Computed values

rev-vdW-DF2 predicts that CF2 over Pt(111) partly covered by a (2×2) O adlayer of one-quarter monolayer in fcc threefold hollows (adsorbed without dissociation, 0.94/nm²) (remark: not checked against measurements; at best metastable, as a reacted form is lower in r2SCAN+rVV10; a bond of the surface opens) has an electronic adsorption energy ΔE_ads, exothermic negative of -3.10 eV.
HISS gives a defect pair of the silicon vacancy and a chlorine-on-carbon substitution in 4H-SiC (P63mc) (at the h site of C and the k site of Si, spin moment 1 μB in charge state 0 and 0 μB in charge state -1) (remark: such values missed their lab check) a full width at half maximum of the emission band at 0 K for electron capture at charge 0 of 0.45 eV and a spectral width of the emission at T = 0 K (h⁺ capture, initial q = -1) of 0.43 eV.
r2SCAN meta-GGA predicts that a defect pair of a magnesium-on-boron substitution and a carbon-on-boron substitution in BN (F-43m) (net charge -2 e) has a net Bader charge of one nitrogen atom located 2.6 Å from the centre of the defect of -2.24 e, a net Bader charge of one boron atom located 2.6 Å from the centre of the defect of 2.21 e, a net Bader charge of one nitrogen atom located 2.7 Å from the centre of the defect of -1.86 e, a partial charge q from Bader analysis of one B atom 2.7 Å away from the defect center, the lower in signed value of 2 types there of 2.09 e, a Bader charge of one B atom 2.7 Å from the defect center (higher value of the 2 types at that distance) of 2.20 e and a net Bader charge of one nitrogen atom located 2.9 Å from the centre of the defect of -2.23 e.
r2SCAN meta-GGA gives indium on the phosphorus site in zinc-blende InP (overall spin moment 1 μB when the defect charge is -1, 0 μB when it is -2) (remark: one charge would lose its carrier to a band; such energies were too low in their lab check) a vertical optical ionization energy, electron to the conduction band, initial charge state -2 of 0.16 eV and a vertical transition energy for radiative hole capture, initial charge state -2 of 0.87 eV.
HSE06 hybrid DFT predicts that Ca on Ga's site next to interstitial F in wurtzite GaN (P63mc) (charge -1, spin 1/2, about C1 symmetry, nucleus: Ga with 4 N at 1.95 to 2.04 Å and 1 F at 2.00 Å, 2.04 Å from the atom with the most spin) has a ⁶⁹Ga quadrupole coupling constant of 24.0 MHz, an asymmetry of the EFG tensor of 0.52, a N↑ − N↓ in the atom's Voronoi cell of -0.005 electrons, a Ns↑ − Ns↓ in the atom's PAW sphere of -0.003 electrons, a site-projected net spin of p character (PAW sphere) of -0.008 electrons and a d contribution to the site's PAW-sphere spin magnetisation of 0.003 electrons.
r2SCAN+rVV10 gives the band of the rock of SiH3 bonded to O (2 modes per cell) at the reacting site after the step O-H* + SiH3(NiPr2) → O-SiH3* + HNiPr2 on amorphous SiO2 with 4.1 OH per nm² (1.5 nm² cell) (remark: such values missed their lab check in r2SCAN+rVV10; one small patch, and a learned potential made the glass; the product may have lower forms; less sure, as it couples to atoms that were held) a lower end of the band's harmonic frequency range of 738 cm⁻¹, a position of the band's highest-lying mode in the harmonic approximation of 755 cm⁻¹, a harmonic wavenumber for polarization perpendicular to the surface of 755 cm⁻¹ and an ω_harm (E ∥ surface) of 739 cm⁻¹.
ωB97M-V//ωB97X-D3(BJ) gives gaseous Co(vtms)(CO)(NO) (name: carbonyl(nitrosyl)(vinyltrimethylsilane)cobalt) (remark: spin-contaminated) a Co 3d character of the added electron's orbital in the geometry-optimised anion of 86 %, a Co 4s character of the added electron's orbital in the geometry-optimised anion of 6 % and an rms radius of the anion orbital holding the extra electron after geometry relaxation of 1.1 Å.
harmonic transition-state theory on RPBE//rev-vdW-DF2 gives the reaction Ti(CH3)2Cp2* → Ti(CH3)2(Cp)* + (Cp)* on Si-terminated TiSi(210) (axes b < c < a) (remark: DFT didn't follow the whole path; the saddle is mainly another motion than the bond's breaking; the reactant is unbound in this method, so this means little) a log10 k_fwd (s⁻¹) at 200 °C of -2.8, a log10 k_fwd (s⁻¹) at 300 °C of 0.0 and a log10 k_fwd (s⁻¹) at 400 °C of 1.9.
B2GP-PLYP-D3(BJ)//ωB97X-D3(BJ) predicts that the gas-phase dissociative ionization e⁻ + NbF5(SMe2) → NbF4(SMe2) + F⁺ + 2 e⁻ (remark: not checked against measurements) has a thermodynamic threshold (T = 0 K) of 22.75 eV.
transition-state theory on rev-vdW-DF2//r2SCAN+rVV10 gives the etch step *GaCl2 + HCl(g) → *GaCl2-Cl + H (on 1 As), where Cl is shared with Ga (HCl splitting its H-Cl bond; once the site has reacted with 2 HCl) on adsorbate-free GaAs(110) (1.35 nm² surface cell) (remark: not checked against measurements; the molecule first splits at other atoms) a log10 reaction rate (s⁻¹ per free site, from gas, 1 Torr, 25 °C) of 3.5, a log10 reaction rate (s⁻¹ per free site, from gas, 1 Torr, 250 °C) of 3.0, a log10 reaction rate (s⁻¹ per free site, from gas, 1 Torr, 600 °C) of 3.0, a log10 of the rate constant in per second for surmounting the barrier from an intermediate at 25 °C of -2.6, a log10 of the rate constant in per second for surmounting the barrier from an intermediate at 250 °C of 4.1 and a log10 of the rate constant in per second for surmounting the barrier from an intermediate at 600 °C of 7.6.
transition-state theory with Eckart tunneling on PBE0-D3(BJ)//ωB97X-D3(BJ) gives the gas-phase proton-transfer reaction SiCl(CH3)3 + HI → SiClI(CH3)2 + CH4 (remark: the same calculation in ωB97M-V missed its lab check on rates) a decadic logarithm of the reaction rate constant in cm³ per molecule per second at 100 °C in the high-pressure limit of -31.9, a decadic logarithm of the reaction rate constant in cm³ per molecule per second at 200 °C in the high-pressure limit of -28.0, a decadic logarithm of the reaction rate constant in cm³ per molecule per second at 300 °C in the high-pressure limit of -25.4 and a decadic logarithm of the reaction rate constant in cm³ per molecule per second at 400 °C in the high-pressure limit of -23.6.
ωB97X-D3(BJ) gives the gas-phase proton-transfer reaction MoCl2F3 + HF → MoClF4 + HCl a d(Mo–F) of the new bond in the first product of 1.87 Å, a MBO of the newly formed Mo–F bond in product 1 of 0.89, a Hirshfeld stockholder charge on the first product's molybdenum atom of 0.98 e, a newly formed H–Cl bond distance in product 2 of 1.28 Å and a H-Cl Mayer BO (bond formed, product 2) of 0.99.
r2SCAN+rVV10 gives ZB ZnS containing 33.3% cadmium (cation basis) (zero external stress, random alloy modelled by one Zn32Cd16S48 SQS) an effective coordination number of Zn of 4.0, a mean bond length around Zn of 2.337 Å, an effective coordination number of Cd of 4.0, a mean bond length around Cd of 2.514 Å, an effective coordination number of S of 3.9 and a mean bond length around S of 2.381 Å.
RPBE//rev-vdW-DF2 gives MoO2I2* → MoOI2* + O* on Mo(110) precovered with 10.7 H/nm² (surface cell area 1.12 nm²) (remark: it may split as it lands) a forward barrier Ea,fwd, referenced to the adsorbed reactant of 0.33 eV.
r2SCAN meta-GGA predicts that ZnSe (F-43m) with Ga on 3.12% of the Zn sites (6.9×10²⁰ cm⁻³) (periodic array of neutral dopants, at the undoped r2SCAN lattice) (remark: not checked against measurements) has an average linear lattice expansion if the cell were free to relax of 0.253 %, a doping-induced linear strain coefficient β (ε = βN) of 3.68 Å^3 and a theoretical lattice-strain contribution to the doping-induced band gap change of -0.033 eV.
rev-vdW-DF2 predicts that SiH2Cl on the Si-terminated (111) surface of CoSi2 precovered with 9.9 Cl/nm² (surface cell area 1.12 nm²) (remark: the surface itself rearranges; the layer has a lower arrangement that the search missed; may include a further rebuilding of the surface) has a net Bader charge of the adsorbate of 0.12 e, a work function shift upon adsorption of -0.01 eV and a largest harmonic frequency of the adsorbed species of 2212 cm⁻¹.
r2SCAN meta-GGA predicts that an H atom (of a hydroxyl; nearest O at 0.987 and 1.76 Å; its O has Ga at 1.92 Å (which has 4 O), In at 2.15 Å (4 O)) at an O vacancy holding two H (charge +2; as one H on metal and a hydroxyl; the missing O was bonded to 3 In and 1 Ga; nearest metals In at 2.0 Å, In at 2.2 Å, Ga at 2.4 Å, In at 2.8 Å and In at 3.8 Å) in amorphous In-Ga oxide (In:Ga = 1:1) (remark: such values missed their lab check, which had only other elements; a learned potential made the glass) has a nuclear quadrupole coupling constant C_Q of ²H of 0.222 MHz and an asymmetry ηQ of the quadrupole coupling tensor of 0.11.
rev-vdW-DF2 gives an ordered monolayer of the thiol C12H10S (R-SH → RS* + ½ H2, R = biphenyl-4-yl) on bare Ta(110) (5.21 molecules per nm², 2 per cell) an average number of bonds formed with the substrate of 3.5 per molecule and an avg. bond length, adsorbate S to substrate Ta of 2.54 Å.
RPBE//r2SCAN+rVV10 predicts that the etch step H2O2(g) → H2O (near the surface, with no covalent bond to it) + O (on a further C and a further H), with the surface's C-H parted (the first reaction of H2O2 near the C-C back bond of (*C)2(*CH)CH) on mono-H diamond(100)-(2×1), one H per dimer atom (1.01 nm² surface cell) (remark: r2SCAN+rVV10 missed its lab check on barriers; another bond may react more easily; its electronic state is in doubt) has a barrier height measured from the adsorbed state of 1.39 eV, a transition-state energy relative to the separated reactants of 1.47 eV, an energy barrier for the back reaction of 3.96 eV and an effective activation energy Ea,eff (largest uphill climb from any state to a later one) of 1.47 eV.
r2SCAN-D4/SMD//B3LYP-D4 gives the wet chemical oxidation of the Cd-S bond in CdS (cluster model Cd(OH)(H2O)2-SH) by aqueous H2O2 (microsolvated by 3 additional H2O, c(etchant) = 1 mol/L, oxidation in multiple steps) (remark: this method missed its lab check; includes the metal's uptake of water; the metal may hold too few waters) a free energy of the pre-reaction complex with respect to the isolated reactants at 25 °C of -15.8 kJ mol⁻¹, a Gibbs energy of the first transition state relative to the separated reactants (Cd-O forms and Cd-O breaks, 25 °C) of 4.6 kJ/mol, a relative free energy of the pre-cleavage intermediate carrying a new non-aqua ligand on the metal (25 °C, sum of isolated reactants set to zero) of -14.6 kJ mol⁻¹, a relative Gibbs energy of TS2 at 25 °C (forming S–O, breaking Cd–S and O–O, transferring H, separated reactants = 0) of 52.7 kJ mol⁻¹ and a ΔG(separated reactants → product complex) at 25 °C of -156.5 kJ mol⁻¹.
RPBE//rev-vdW-DF2 gives Al(CH3)2Cl on the Al-terminated (110) surface of Al3Ti precovered with 6.4 I/nm² (surface cell area 1.4 nm²) (remark: the same calculation in rev-vdW-DF2 missed its lab check on clean surfaces; the surface itself rearranges; the layer rearranges into a lower form than its reference; an adsorbed state may be short-lived; an adsorbate has partly split; it binds differently on the clean surface) a ΔΔE_ads vs. clean surface (positive = weaker binding) of 0.75 eV.
HISS gives a hafnium-on-gallium substitution in zinc-blende GaP (F-43m) (overall spin moment 0 μB when the defect charge is +1, 1 μB when it is 0) (remark: such values missed their lab check) an E(q = +1, Req of q = 0) − E(q = +1, Req of q = +1) of 0.10 eV, a mean number of phonons emitted (Huang–Rhys factor) on relaxing in charge state +1 from the charge 0 geometry of 3.9, an effective phonon frequency ħΩ for charge state +1 in the +1/0 configuration coordinate diagram of 23 meV, an E(q = 0, Req of q = +1) − E(q = 0, Req of q = 0) of 0.10 eV, a mean number of phonons emitted (Huang–Rhys factor) on relaxing in charge state 0 from the charge +1 geometry of 3.8 and an effective phonon frequency ħΩ for charge state 0 in the +1/0 configuration coordinate diagram of 23 meV.
HSE06//r2SCAN+rVV10 predicts that amorphous Si2N2O with 1.7 NH2, 3.4 OH and 3.4 NH per nm², after replacing 3.4 OH per nm² by Br (1.18 nm² surface cell) (remark: one patch of a glass that a learned potential made; the starting surface has a lower form) has a highest occupied energy level in the top half of the slab with respect to vacuum of -6.82 eV and a conduction band edge of the slab's upper half on the absolute (vacuum) scale of -1.03 eV.
harmonic transition-state theory on optB88-vdW//rev-vdW-DF2 gives dissociation of adsorbed Al(N(CH3)2)Br2 into adsorbed AlBr2 and adsorbed N(CH3)2 on Al-terminated D023-ZrAl3(110) (remark: the same calculation in rev-vdW-DF2 missed its lab check on barriers) a log10 k_fwd (s⁻¹) at 200 °C of 5.2, a log10 k_fwd (s⁻¹) at 300 °C of 6.7, a log10 k_fwd (s⁻¹) at 400 °C of 7.7, a log10 of the backward rate constant in site⁻¹ s⁻¹ at 300 °C and unit coverages of 6.5 and a log10 of the reactive sticking coefficient at 300 °C of 0.0.
r2SCAN ΔSCF on r2SCAN+rVV10 geometries gives a surface Ti atom (bonded to 4 O, and to O of the adsorbate; 1.4 Å below the adsorbate-free surface's top heavy atom) beside adsorbed atomic O on hydroxylated anatase TiO2(001) at a terminal OH coverage of 4.7 nm⁻² (coverage 0.78 × 10¹⁴ cm⁻²) (remark: the real surface's full reconstruction is left out; a bond of the surface opens; less sure for a transition metal in a compound) a titanium 2p3/2 core-electron binding energy shift (ΔCEBE) from the same level in the substrate of -0.39 eV, a Ti 2p3/2 initial-state shift vs. the substrate line of -0.80 eV and a core-hole screening contribution to the Ti 2p3/2 BE shift relative to the substrate signal of 0.41 eV.
r2SCAN+rVV10 gives an adsorbed Mn monomer on compressively strained Cu(100) (1.5%, biaxial) a nearest Cu neighbor distance at the minimum-energy binding site of 2.51 Å, a had at the global-minimum site (zero at the clean surface's outermost atom) of 1.81 Å, a Bader charge at the lowest-energy site of 0.54 e and an abs(ms) of the adatom from Hirshfeld partitioning, lowest-energy adsorption site of 4.78 μB.
PW6B95-D3(BJ)//ωB97X-D3(BJ) predicts that the gas-phase silylation VOCl3 + SiH2Cl2 → VO(SiHCl2)Cl2 + HCl (remark: not checked against measurements; a species has a lower, rearranged form) has a molar reaction enthalpy ΔrH at T = 298 K of 99.3 kJ mol⁻¹.
PBE0-D3(BJ)//ωB97X-D3(BJ) gives an intermediate of the gas-phase reaction Ru(C2H5)Cp(CO)2 + HOSiH2OSiH2OH → Ru(OSiH2OSiH2OH)Cp(CO)2 + C2H6 (singlet, whose only reacting bonds are the old Ru-C and the old H-O and the new H-C; path: proton relay through the neighboring OH; second reactant: a molecular model of a pair of neighbouring silanols; surface modeled: silica) (remark: not checked against measurements) a relative enthalpy at 298 K (vs. separated reactants) of 119.9 kJ mol⁻¹.
r2SCAN+rVV10 gives a bilayer of MoSiGeN4 (N-Si-N-Mo-N-Ge-N from the bottom) in AbBcBbA BcCaCcB stacking (bottom-up stacking notation, uppercase anions) a distance from the top atomic plane of the lower layer to the bottom atomic plane of the upper layer of 2.939 Å, an in-plane rigid-layer mode frequency of 17.0 cm⁻¹ and an interlayer breathing mode of rigid layers of 31.2 cm⁻¹.
rev-vdW-DF2//r2SCAN+rVV10 predicts that hexafluorobutadiene adsorbed on bare β-Si3N4(0001) (adsorbed without dissociation, 0.67/nm²) (remark: not checked against measurements; the surface is metastable, as it has a lower form; at best metastable, as a reacted form is lower in r2SCAN+rVV10) has an electronic adsorption energy ΔE_ads, exothermic negative of -2.68 eV.
HSE06 hybrid DFT gives La_Si close to the Si4O5N2–Si(001) interface (distance to interface 2 = 1.5 Å, in a-Si4O5N2, nearest neighbors 1 × N, 3 × O) (remark: one site in one model) a net spin moment of the cell at charge +1 of 0.00 μB, a shortest bond distance from the La atom, to a neighbouring O, charge state +1 of 2.179 Å and an atomic charge of La in the intrinsic atomic orbital basis, charge state +1 of 1.21 e.
r2SCAN meta-GGA gives a single S atom inserted into amorphous TaN (in one cell, at the most stable site, with nearby atoms Ta 2.45, Ta 2.50, Ta 2.55, Ta 2.61, N 2.67, Ta 2.69, N 2.73, Ta 3.06 Å away) (remark: a most stable site has a host atom moved to another place, and a lower one may have been missed; a learned potential made the glass) a S vibrational frequency (frozen host, lowest of three modes) of 236 cm⁻¹, a frozen-host S vibrational frequency ν2 (second of three in ascending order) of 325 cm⁻¹ and a S vibrational frequency (frozen host, highest of three modes) of 399 cm⁻¹.